Calculated properties

We ran DFT-HSE06 on Sb substituting for Sn (next to 6 Se) in Sn2Ge3SSe4 (Cm) (1 in 6) (remark: doubtful: it includes the strain energy of another functional's geometry) and found that its ΔE_sub is 1.10 eV.
When the (0001) surface of NiGeO3 (R-3) (18.2 Å film) is calculated with N12, the net magnetic moment μ is 0.40 μB per atom.
When a neutral Sn vacancy in Mg2SnSiN4 (P2221) (32-atom cell, from the pure elements) is calculated with SevenNet-0 (machine-learned potential), the formation energy E_f is 7.17 eV.
When Sr3CaO4 (Pm-3m) is calculated with SCAN+rVV10, the E_form is -3.11 eV/atom.